Computed values

[r2SCAN+rVV10] isolated Ti adatom at a close-packed step edge of Ag(100) (remark: this method missed its lab check on barriers; the adatom is metastable, as it's lower once it enters or rearranges the surface): diffusion barrier for hops on the terrace above the step = 0.532 eV, migration barrier along the step bottom, by hopping = 0.311 eV, downhill hopping barrier across the step, from the upper edge = 0.861 eV, Schwoebel barrier for hopping over the step edge (descent saddle less terrace saddle) = 0.420 eV, descent saddle-point energy for the exchange mechanism, relative to the upper-edge adsorption site = 0.325 eV, EES (exchange), descent saddle relative to terrace saddle = -0.116 eV